Computed values

When Mg/Sn co-substituted GaN in the layered hexagonal phase, kept flat, with cation-site fractions of 12.5% and 12.5%, respectively (stress-free, Ga36Mg6Sn6N48 SQS supercell, one configuration) is calculated with DFT-LDA (remark: the same calculation in HSE06 missed its lab check), the calculated E_g (counting any defect levels) is 0.9 eV. When one impact of a neutral 15 eV Ar atom on reconstructed adsorbate-free β-Si3N4(0001) (perpendicular incidence, impact site 0.1 Å from the centre of the largest hollow among the top atoms, path missing N (1.7 Å below the top) by 0.24 Å and Si (1.9 Å below the top) by 1.54 Å, slab temperature 0 K, at the time of peak projectile force) is calculated with r2SCAN+rVV10 on r2SCAN geometries (remark: not checked against measurements; one trajectory, not a mean), the E_pot relative to the resting slab plus the isolated projectile is 6.09 eV. When the reaction H2Se(g) → SeH* + H* (dissociative adsorption; SeH goes to the In atom and H to the As atom) at two bonded surface atoms (bare In and bare As) on clean InAs(110) surface (1.57 nm² slab cell) is calculated with rev-vdW-DF2//r2SCAN+rVV10 (remark: not checked against measurements), the reactant adsorption energy (negative if bound) is -0.74 eV and the energy of reaction, from isolated reactants to product is -0.92 eV. When a freestanding NW (wire axis ∥ [100], D = 1.6 nm) of TiN (titanium nitride) (Fm-3m) (wire stoichiometry Ti45N45, 90 atoms in the 1D unit cell, temperature 300 K, axial current flow) is calculated with RPBE on rescaled r2SCAN geometries (remark: not checked against measurements), the ballistic conductance at E − E_F = -0.2 eV is 21.3 G₀, the ballistic conductance at E − E_F = -0.1 eV is 24.2 G₀, the ballistic conductance at E − E_F = +0.1 eV is 27.5 G₀ and the ballistic conductance at E − E_F = +0.2 eV is 26.8 G₀. We ran r2SCAN with semicore states on an O atom (bonded to 2 Ga and 1 Zn at 1.79 to 1.97 Å) (the lower in coupling of 2 such) in gallium zinc oxide (amorphous, 5 Ga per 1 Zn) (pristine structure from quench run 3) (remark: such values missed their lab check; a learned potential made the glass) and found that its C_Q(¹⁷O) is 4.72 MHz. When H transfer from adsorbed Si3H8 to the surface, leaving adsorbed SiH3SiH2SiH2, on Si-terminated C54-TiSi2(111) already bearing 4.4 CH3CH(CH3)O per square nanometer (simulation cell of 1.36 nm² in the surface plane) is calculated with harmonic transition-state theory on rev-vdW-DF2 (remark: this method missed its lab check on clean surfaces' barriers; the surface itself rearranges; the layer rearranges into a higher form than its reference, and a lower one may exist; the layer has a lower arrangement that the search missed; the saddle has no imaginary mode on a rigid slab; counts from the reactant's rearranged layer; the top may be too high, as its layer is in a higher form than the reactant's; the search may have missed a lower arrangement of the layer; the barrier may be too low, as DFT didn't follow the whole path), the common logarithm of the rate constant of the back reaction in s⁻¹ per site, at 300 °C and unit coverages is -2.7. We ran PBE0-D3(BJ)/SMD//B3LYP-D4 with no outer waters on [Ir(H2O)6]3+ + C2H4NO2- = [Ir(C2H4NO2)(H2O)4]2+ + 2 H2O (aqueous) (ligand, in any protonation state: glycinate) (remark: the same calculation in ωB97M-V/SMD missed its lab check; the method's mean absolute error on like measurements is 10.0 log units) and found that its base-10 logarithm of the binding constant K at 25 °C is 32.3. We ran r2SCAN-D4/SMD//B3LYP-D4 with no outer waters and a literature proton hydration energy on the deprotonation of [Fe(C2O4)(H2O)4] to [Fe(C2O4)(OH)(H2O)3]⁻ and H⁺ in aqueous solution (ligand, in any protonation state: oxalate) (remark: the same calculation in ωB97M-V/SMD missed its lab check; the method's mean absolute error on like measurements is 4.0 log units) and found that its pKa value at 25 °C is 10.2.